[DFT-r2SCAN] hexagonal Pt2ScGe in No. 194: calculated band gap = 0.00 eV
[DFT-HSE06] orthorhombic Ag5AsSe4I2 in No. 38: calculated band gap = 1.12 eV
[DFT-r2SCAN] Ba2BeAs2 in Pnnm: calculated band gap = 0.71 eV
[DFT-r2SCAN] cubic Al12Mg16Th in No. 217: calculated band gap = 0.00 eV